Calculated properties

Within DD-RSH-CAM, N on As's site in zinc-blende InAs in F-43m is found to have a nearest-neighbour N–In distance, charge state 0 of 2.27 Å and an off-centre displacement of the N atom at charge 0 of 0.01 Å.